Simulation summary

At the r2SCAN meta-GGA level, Sc2Rh12P7 (space group P-6) shows a mean atoms-in-molecules (AIM) basin volume for Sc of 10.7 Å³, a mean atoms-in-molecules (AIM) basin volume for Rh of 15.2 Å³ and a mean atoms-in-molecules (AIM) basin volume for P of 13.1 Å³.
According to r2SCAN meta-GGA, zinc ultraphosphate (ZnP₄O₁₁) (space group P2₁/c, no. 14) has an electron density-of-states effective mass of 0.52 mₑ, an electron effective density of states (Nc) at 300 K of 9.5e+18 cm⁻³, an energy separation to the next conduction band of 0.14 eV, an effective mass (holes) of 5.9 mₑ, a mh* (DOS) of 6.3 mₑ and a valence-band effective DOS at 300 K of 4e+20 cm⁻³.
According to r2SCAN+U, Rb₄La₃CeO₈ (space group R3̄m, no. 166) has a hull distance of 0.0 meV atom⁻¹ and a ρ of 5.43 g/cc.
At the r2SCAN meta-GGA level, La2Co3CuAs4 (space group P-4m2) shows a volume dependence of the magnetic moment, ∂ln m/∂ln V of 1.07 and a bulk modulus of 115 GPa.
At the r2SCAN meta-GGA level, Y₂Co₃Ge (space group P6₃/mmc, no. 194) shows a spectral width of the hyperbolic regime of 0.00 eV and an interband ε2 averaged over 800–2500 nm of 34.
According to r2SCAN meta-GGA, Ti4Nb3Al (space group P4/mmm) has a mean atoms-in-molecules (AIM) basin volume for Ti of 12.6 Å³, a mean atoms-in-molecules (AIM) basin volume for Nb of 22.3 Å³ and a mean atoms-in-molecules (AIM) basin volume for Al of 20.6 Å³.
According to r2SCAN+rVV10, CsBaLaCl6 (space group P-31c) has an in-plane (ab) hole effective mass of 18 mₑ and a mh* (∥ c) of 7.0 mₑ.
According to r2SCAN meta-GGA, WNi (space group P2₁/m, no. 11) has a bulk modulus of 283 GPa.
According to r2SCAN meta-GGA, Ba4AgGe3 (space group Pmm2) has a PDOS(EF) of barium 5d orbitals per eV per atom of Ba of 0.34, a PDOS(EF) of silver 4d orbitals per eV per atom of Ag of 0.055, a PDOS(EF) of germanium 4s orbitals per eV per atom of Ge of 0.021 and a PDOS(EF) of germanium 4p orbitals per eV per atom of Ge of 0.31.
At the r2SCAN meta-GGA level, Ta₄GeC₂N (space group P6̄m2, no. 187) shows an interband ε2 averaged over 800–2500 nm of 39.
At the r2SCAN+rVV10 level, Sr6Sb2AsP (space group P21/c) shows a m* of holes at 10° from the normal to (001) of 0.82 mₑ, a m*h,b of 1.8 mₑ and a mh at 10° to [100] of 3.3 mₑ.
At the r2SCAN meta-GGA level, NbVIr₂ (space group P4/mmm, no. 123) shows an abs(m_spin) on V (SOC) of 1.36 μ_B.